{"formula": "monoclinic RbS3Sb", "sg": "#4", "xc": "r²SCAN+rVV10", "hole effective mass at 21° from [101] [m₀]": 1.2, "hole effective mass along b [m₀]": 1.5, "hole effective mass at 9° from [10−1] [m₀]": 3.5}
{"formula": "orthorhombic Ge3Lu3Ru2", "sg": "#63", "xc": "DFT (r2SCAN)", "unscreened plasma energy of the conduction electrons [eV]": 2.31, "minimum unscreened plasma energy over polarizations [eV]": 1.74, "lowest plasmon energy [eV]": 17.40, "solar absorptance of an opaque sample [%]": 50, "visible light transmittance of a 10 nm film [%]": 31, "spectral width of the indefinite-permittivity range [eV]": 0.00}
{"formula": "Ta4SiC2P", "sg": "P-6m2", "xc": "DFT (r2SCAN)", "optical absorption per unit volume of a small spherical particle in water between 400 and 700 nm [μm²/μm³]": 13, "optical absorption per unit volume of a small spherical particle in water between 700 and 1350 nm [μm²/μm³]": 4.2}
{"formula": "SnI2O6F2", "sg": "P21", "xc": "r²SCAN+rVV10", "effective electron mass along c* [m₀]": 0.74, "conduction-band effective mass along a [m₀]": 0.90, "effective mass of electrons along the crystallographic b axis [m₀]": 5.5}